DFT results

In3PtIr2Mg3 in P-62m by TM → density of states within about 0.2 eV of the Fermi level 0.435 states/eV per atom
Zn8PtCa3 in R-3m, neutral Ca vacancy (16-fold site), vs. pure elements, 48 atoms/cell by r2SCAN+SOC (remark: doubtful) → formation energy 1.84 eV
Co3NiO8 in R-3m, neutral O vacancy (next to 2 Co and 1 Ni), 24-atom cell by r2SCAN+rVV10 → mean outward shift of the defect site's first shell of neighbours 0.052 Å
InPt5, (010) film, ~8 Å thick ({110} of the parent cubic lattice), outermost Pt replaced by Rh by DFT-r2SCAN (remark: doubtful) → work function 4.36 eV
RhCaN in P4/mmm by PET-MAD-S 1.6 (machine-learned potential) → lowest optical phonon at the zone centre (negative if imaginary) 157.5 cm⁻¹
In5N2P3 in Cm by DFT-r2SCAN → lattice constant a 13.07 Å, lattice constant b 3.913 Å, lattice constant c 9.583 Å, density 5.463 g/cm³, mean distance to the nearest neighbour 2.289 Å, β of the conventional cell 120.5 °
Sn2CdPb3S6 in P-1, neutral S vacancy (next to 4 Pb and 2 Sn), supercell of 36 atoms by DFT-HSE06 → calculated widest gap near the Fermi level 0.459 eV, calculated gap between filled and empty levels 0.459 eV
CdTe in Pnma, (110)-oriented surface, 7.9-Å-thick slab by PBEsol+D3(BJ) (remark: doubtful: it includes the strain energy of another functional's geometry) → surface energy 0.45 J/m²